Calculations on double perovskite Ba2LiOsO6 with GGA-PBEsol (remark: doubtful) yield an average DOS within approximately ±0.4 eV of the Fermi level of 0.370 states/eV per atom.
With GGA-PBE, we obtain for rhombohedral YAlO3 (space group R32) a bulk modulus K of 171 GPa. Experiment gives YAlO3 (Pnma) a bulk modulus of 192 GPa.
With DFT-LDA, we obtain for the (100) surface of GeSi3 (space group Fmm2) (11.7 Å film, hydrogen-capped) a valence band maximum below the vacuum level of 4.39 eV.
Calculations on a sheet of Bi2S3 with LAK yield a computed width of the largest electronic gap close to E_F of 1.668 eV and a computed energy of the lowest unoccupied state relative to the highest occupied state of 1.668 eV.
With GGA-PBEsol, we obtain for bismuth replacing tin in orthorhombic Sn2GeSiO8 (space group Cmmm) (1 in 4) an a-axis lattice constant of 6.430 Å, a cell parameter along the b axis of 6.566 Å, a c lattice constant of 6.102 Å, a mean dopant–neighbour distance over the 6 closest atoms of 2.164 Å and a relative change in volume per atom of 3.608 %.
Calculations on MnCoPtNi (space group Imma) with GGA-PBE (remark: doubtful: it includes the strain energy of another functional's geometry) yield a ΔH_mix relative to Co2PtNi (Cmmm) and Mn2PtNi (Cmmm) of 0.980 meV per atom.
Calculations on Si (110) (3.8 Å film, hydrogen-capped) with DFT-LDA yield a valence band maximum below the vacuum level of 5.21 eV.
With PET-OMat-S (machine-learned potential), we obtain for a neutral tungsten vacancy defect (next to 6 Te) in trigonal W2Mo2Se3Te5 (space group P3m1) (36-atom cell, from the pure elements) (remark: doubtful: it includes the strain energy of another functional's geometry) a defect formation energy of 2.00 eV.